DFT results

Rb2NpI2Br4 (space group C2/m) by r2SCAN+rVV10 shifted to the HSE06 gap → refractive index in the long-wavelength limit 1.86, electronic contribution to the dielectric constant 3.47, n(589 nm) 1.92, static electronic birefringence 0.067, birefringence Δn at 589 nm 0.092, Abbe value 16
HfCuAl2 (space group P4/mmm) by r2SCAN → bulk modulus 124 GPa